H_i in a-InGaZnO$_{4}$, O-Ga2Zn1 sites, averaged
functional: DFT-r2SCAN
remark: a learned potential made the glass; not checked against measurements
energy relative to the average O site (charge +1): -0.02 eV